First-principles data

Formula  Space group  System  Method  Remark  E_f [eV]
Pd4La2Sb3As  P-4m2  neutral Pd-on-Sb antisite defect (5-fold site), 30-atom cell, from the pure elements  MACE-MPA-0 (machine-learned potential)  -  1.82
InAlPSb  P21/m  neutral In-on-Al antisite, 32-atom cell, from the pure elements  MS0  doubtful: it includes the strain energy of another functional's geometry  0.99
Ni2Si3  P63/mmc  neutral Si vacancy (6-fold site), 40-atom cell, Si-rich  HSE  doubtful: it includes the strain energy of another functional's geometry  2.70
Mo13Ti3  Amm2  neutral Mo monovacancy (site 1 of 7), 32-atom cell, Ti-rich  MS1  doubtful: it includes the strain energy of another functional's geometry  3.49
La3P2S  P-3m1  neutral P monovacancy, 54-atom cell, from the pure elements  PET-OMAD-S (machine-learned potential)  -  2.92
Ga3Co2Mn  P4/mmm  neutral Co-on-Mn antisite defect, 24-atom cell, from the pure elements  SevenNet-0 (machine-learned potential)  doubtful: it relaxed to a cell whose proportions differ from the given one's by over 8%  -0.12
RuMoHf2  P4/mmm  neutral Hf-on-Ru antisite defect, 32-atom cell, from the pure elements  r²SCAN  -  2.46
Zr4O  R-3  neutral O monovacancy (site 2 of 2), 30-atom cell, Zr-rich  PET-OMat-S (machine-learned potential)  -  0.09